Computed values

| compound | symmetry | functional | hole mass (harmonic mean over directions) [m_e] |
|---|---|---|---|
| CaZrRhAl | F-43m, #216 | WC | 0.455 |